Simulation summary

Mo(110) with one threefold-site O atom per two top-layer Mo atoms (2×1 periodicity), C atom (in C6H8Ru; bonded to H, 2 C and Ru; one of 4 alike) of reacted (benzene)(1,3-cyclohexadiene)ruthenium (split into C6H8Ru (on Mo and O) and C6H6 (with no bond to the surface)), areal coverage of 0.89 per square nanometer by r2SCAN ΔSCF on r2SCAN+rVV10 geometries (remark: not checked against measurements; other products may be lower) => core-level C 1s binding-energy shift (relative to C bonded to H, 2 C and Ru in gaseous Ru(C6H6)(chd), a mean over 4 such atoms, after adding the adsorbate-free surface's work function) -0.05 eV, initial-state part of the C 1s shift (relative to C bonded to H, 2 C and Ru in gaseous Ru(C6H6)(chd), a mean over 4 such atoms, after adding the adsorbate-free surface's work function) 1.89 eV, final-state (screening) part of the C 1s shift (relative to C bonded to H, 2 C and Ru in gaseous Ru(C6H6)(chd), a mean over 4 such atoms, after adding the adsorbate-free surface's work function) -1.94 eV
hydroxyl-covered monoclinic ZrO$_2$($\bar{1}$11) with a bridging OH density of 4.5 × 10¹⁴ cm⁻², C atom (in C10H31N5Ta; bonded to 3 H and N; one of 10 alike) of reacted Ta(NMe2)5 (turned into C10H31N5Ta (with H from the slab, on O)), areal coverage of 0.75 per square nanometer by PBEsol ΔSCF on r2SCAN+rVV10 geometries (remark: not checked against measurements; other products may be lower) => C 1s core-level shift vs. C bonded to 3 H and N in gas-phase Ta(NMe2)5 -0.30 eV
amorphous SiO2 with 2.1 OSiMe3 and 2.1 OH per nm², C atom (in C5H9N2, which has no bond to the surface; bonded to 3 H and N; C-N 1.45 Å) of reacted 1,3-dimethylimidazol-2-ylidene (turned into C5H9N2 (with H from the slab, with no bond to the surface)), coverage 0.69 per nm² by HSE06 ΔSCF on r2SCAN+rVV10 geometries (remark: not checked against measurements; one small patch, and a learned potential made the glass; the surface is metastable, as it has a lower form; other products may be lower) => core-level C 1s binding-energy shift (relative to C bonded to 3 H and N in gaseous IMe) 0.62 eV
surface-hydroxylated m-HfO$_2$($\bar{1}$11) (2.3 OH_t and 2.3 OH_br per nm²), C atom (bonded to 3 H and O; one of 3 alike) of intact adsorbed Si(nPr)(OMe)3, areal coverage of 0.76 per square nanometer by PBEsol ΔSCF on r2SCAN+rVV10 geometries (remark: not checked against measurements) => core-level C 1s binding-energy shift (relative to C bonded to 3 H and O in gaseous Si(nPr)(OMe)3, a mean over 3 such atoms) -0.90 eV
β-Si3N4(0001) with 6.0 OH and 6.0 NH per nm², C atom (bonded to 3 H and Ga; one of 3 alike) of intact adsorbed GaMe3, coverage 0.67 per nm² by PBEsol ΔSCF on r2SCAN+rVV10 geometries (remark: not checked against measurements; the surface is metastable, as it has a lower form) => shift in carbon 1s binding energy from that of carbon bonded to 3 H and Ga in trimethylgallium vapour -0.82 eV
OH-terminated α-Al$_2$O$_3$(0001) with terminal and bridging OH densities of 5.1 and 5.1 nm⁻², respectively, C atom (bonded to 3 H and O) of intact adsorbed MeOH, areal coverage of 0.73 per square nanometer by HSE06 ΔSCF on r2SCAN+rVV10 geometries (remark: not checked against measurements; a bond of the surface opens) => C 1s CLS (reference: C bonded to 3 H and O in gas-phase MeOH) 0.60 eV
bare RuAl(110), C atom (bonded to 3 C and Ru; C-C 1.41 to 1.49 Å, C-Ru 2.28 Å) of intact adsorbed (2,4-dimethylpentadienyl)(ethylcyclopentadienyl)ruthenium, coverage 1.00 per nm² by RPBE ΔSCF on r2SCAN+rVV10 geometries (remark: not checked against measurements; partly dissociated, with a bond stretched by over 18%) => core-level C 1s binding-energy shift (relative to C bonded to 3 C and Ru in gaseous Ru(EtCp)(dmpd), 1.42, 1.43, 1.50 and 2.23 Å from its heavy neighbours, after adding the adsorbate-free surface's work function) -0.76 eV
hydroxylated β-Ga2O3(010), with 5.8 terminal OH and 5.8 bridging OH per nm², C atom (in C9H17N2Zr; bonded to 3 H and N; one of 4 alike) of the adsorbed product of the step O-H* + ZrCp(NMe2)3 → O-Zr(C5H5)(NMe2)2* + HNMe2, coverage 0.73 per nm² by PBEsol ΔSCF on r2SCAN+rVV10 geometries (remark: not checked against measurements; the product may have lower forms) => C 1s CLS w.r.t. C coordinated to 3 H and 1 N in the free CpZr(NMe2)3 molecule -0.50 eV
nitrided SiO2 on the polar faces of 4H-SiC, C atom (bonded to 2 H at 1.09 Å and 2 Si at 1.93 to 1.97 Å; bonded to the added H; 1.3 Å into the amorphous SiO2 from the interface at the Si face (0001) of 4H-SiC) at interstitial H (charge 0; spin moment 1 μB; 1.5 Å into the amorphous SiO2 from the interface at the Si face (0001) of 4H-SiC) in a stack by r2SCAN ΔSCF on HSE06 geometries (remark: atoms' shifts narrowly missed their lab check; one small model of the interface; the mean of any spin-split line; includes a wider rearrangement of the stack; atoms move off their sites) => C 1s BE shift vs. the same atom without the defect 0.04 eV
hydroxylated wurtzite ZnO(0001), with 5.6 bridging OH per nm², C atom (in CH3O; bonded to 3 H and O) of the adsorbed product of the step OH* + MeOH → OMe* + H2O, coverage 0.92 per nm² by PBEsol ΔSCF on r2SCAN+rVV10 geometries (remark: not checked against measurements; the slab has an unscreened polarization field; the product may have lower forms) => C 1s CLS (reference: C bonded to 3 H and O in gas-phase MeOH) -2.76 eV
p(2×2) asymmetric-dimer reconstruction of clean Ge(100), C atom (in C8H24N4Ta; bonded to 3 H and N; one of 8 alike) of reacted Ta(NMe2)5 (split into C8H24N4Ta (on Ge) and C2H6N (on Ge)), areal coverage of 0.78 per square nanometer by HSE06 ΔSCF on r2SCAN+rVV10 geometries (remark: not checked against measurements; other products may be lower) => C 1s core-level shift vs. C bonded to 3 H and N in gas-phase Ta(NMe2)5 0.33 eV
hydroxylated (0001) surface of hexagonal La$_2$O$_3$ with 10.0 OH groups per nm², C atom (in C4H10AlO; bonded to 3 H and Al) of the adsorbed product of the step O-H* + AlMe2(OiPr) → O-AlMe(OiPr)* + CH4, areal coverage of 0.83 per square nanometer by HSE06 ΔSCF on r2SCAN+rVV10 geometries (remark: not checked against measurements; one of several forms of this termination; the surface is metastable, as it has a lower form; the product may have lower forms; a little less sure, as it converged slowly) => C 1s core-level shift with respect to C bound to 3 H and Al in gaseous dimethylaluminum isopropoxide -1.92 eV
(2×2)-O/Ru(0001) (0.25 ML, hcp hollow), C atom (in C4H11NSi; bonded to 3 H and C; 1.7 Å above the adsorbate-free surface's top heavy atom) of reacted SiH3(NEt2) (split into C4H11NSi (on O and Ru) and 2 × H (on Ru)), areal coverage of 0.99 per square nanometer by RPBE ΔSCF on r2SCAN+rVV10 geometries (remark: not checked against measurements; other products may be lower) => core-level C 1s binding-energy shift (relative to C bonded to 3 H and C in gaseous SiH3(NEt2), after adding the adsorbate-free surface's work function) -0.94 eV
clean TiN(100), C atom (in C2H6N; bonded to 3 H and N; C-N 1.46 Å; one of 3 alike) of the adsorbed product of the step Hf(NMe2)3* → Hf(NMe2)2* + NMe2* (earlier: Hf(NMe2)4 dissociates at its bond to NMe2), areal coverage of 0.86 per square nanometer by RPBE ΔSCF on r2SCAN+rVV10 geometries (remark: not checked against measurements; the program warned about the relaxation's electronic state; the product may have lower forms) => core-level C 1s binding-energy shift (relative to C bonded to 3 H and N in gaseous Hf(NMe2)4, a mean over 8 such atoms, after adding the adsorbate-free surface's work function) -2.46 eV
clean Cu$_2$O(111), C atom (in C4H10Ga; bonded to 2 H, C and Ga; one of 2 alike) of reacted GaEt3 (split into C4H10Ga (on O) and C2H5CuO (with CuO from the slab, with no bond to the surface)), areal coverage of 0.81 per square nanometer by HSE06 ΔSCF on r2SCAN+rVV10 geometries (remark: not checked against measurements; another termination may be more stable; the surface is metastable, as it has a lower form; includes a rearrangement of the slab; other products may be lower) => C 1s core-level shift vs. C bonded to 2 H, C and Ga in gas-phase GaEt3 -0.68 eV
4H-SiC [P63mc], Be on Si's site next to interstitial H, 4H polytype, charge -1, on the Si site with 4 C at 1.89 to 1.90 Å, atom: C with 1 H at 1.08 Å and 3 Si at 1.86 Å, 1.1 Å from the defect by PBEsol ΔSCF on r2SCAN geometries (remark: such values missed their lab check; it made C-H's shift too negative) => C 1s XPS chemical shift vs. the equivalent site in the defect-free crystal -0.29 eV, C 1s binding energy minus its site-averaged value in the defect-free lattice -0.32 eV
W(110) with one threefold-site O atom per two top-layer W atoms (2×1 periodicity), C atom (in C2H6Al; bonded to 3 H and Al; one of 2 alike) of the adsorbed product of the step AlMe3 → AlMe2* + Me*, areal coverage of 0.88 per square nanometer by r2SCAN ΔSCF on r2SCAN+rVV10 geometries (remark: not checked against measurements; the product may have lower forms) => C 1s CLS (reference: C bonded to 3 H and Al in TMAl gas, WF of the adsorbate-free surface added) -1.17 eV, initial-state part of the C 1s shift (relative to C bonded to 3 H and Al in gaseous AlMe3, after adding the adsorbate-free surface's work function) 0.33 eV, final-state (screening) part of the C 1s shift (relative to C bonded to 3 H and Al in gaseous AlMe3, after adding the adsorbate-free surface's work function) -1.50 eV
hydroxylated anatase TiO$_2$(001) surface (4.7 terminal OH/nm²), C atom (bonded to 3 H and C) of intact adsorbed MeCHO, areal coverage of 0.78 per square nanometer by PBEsol ΔSCF on r2SCAN+rVV10 geometries (remark: not checked against measurements; the real surface's full reconstruction is left out; at best metastable, as a reacted form is lower) => core-level C 1s binding-energy shift (relative to C bonded to 3 H and C in gaseous MeCHO) -0.32 eV
adsorbate-free Ta (110) facet, C atom (in C14H17Ru; bonded to H, 2 C and Ru; one of 4 alike) of reacted Ru(EtCp)2 (split into C14H17Ru (on Ta) and H (on Ta)), areal coverage of 0.81 per square nanometer by RPBE ΔSCF on r2SCAN+rVV10 geometries (remark: not checked against measurements; other products may be lower; a charge-transfer final state, so the main line may lie higher) => core-level C 1s binding-energy shift (relative to C bonded to H, 2 C and Ru in gaseous Ru(EtCp)2, a mean over 8 such atoms, after adding the adsorbate-free surface's work function) -0.55 eV
clean GaN(10$\bar{1}$0), C atom (bonded to 3 H and C; one of 2 alike) of intact adsorbed AlMe2(OiPr), areal coverage of 1.01 per square nanometer by r2SCAN ΔSCF on r2SCAN+rVV10 geometries (remark: not checked against measurements; at best metastable, as a reacted form is lower) => shift in carbon 1s binding energy from that of carbon bonded to 3 H and one C in gaseous dimethylaluminium isopropoxide -0.79 eV, initial-state part of the C 1s shift (relative to C bonded to 3 H and C in gaseous AlMe2(OiPr)) 0.43 eV, C 1s CLS, final-state (screening) term, relative to C bonded to 3 H and C in gaseous AlMe2(OiPr) -1.22 eV